Compound & Case & Functional & Remark & Result \\
\hline
Si–H bond-breaking reaction of SiH(SiH$_3$)$_2$–H, a cluster model for Si, with F⁻(aq) & no added explicit water, 1 mol L⁻¹ etchant, associative reaction path & ωB97M-V/C-PCM//B3LYP-D4 & this method missed its lab check; rough, as its top isn't a saddle; with so few waters the barrier may be far off & ΔG‡(25 °C, largest rise from reactants or any earlier minimum) 89.0 kJ/mol; log10 of the reaction rate per bond in 1/s from the Eyring equation at 25 °C with 1 M etchant -2.8 \\
cleavage of the Sn–O bond by HCl in water for the Sn(OH)$_2$F-OSn(OH)$_3$ cluster model of SnO$_2$ & 3 more waters included explicitly, 1 mol dm⁻³ etchant with its components already associated, metal first takes up the new ligand & LC-ωPBE-D3(BJ)/SMD//B3LYP-D4 & this method missed its lab check; the metal has fewer neighbors than in many solids, so may react far more easily than its film; the metal may hold too few waters; ωB97M-V's barriers on metals are below measured ones; forms with a further bridge, which can be much lower, were left out & ΔG‡(25 °C, largest rise from reactants or any earlier minimum) 50.3 kJ/mol; log10 of the Eyring rate constant per bond (s⁻¹) at 25 °C and 1 M preassociated etchant 4.0 \\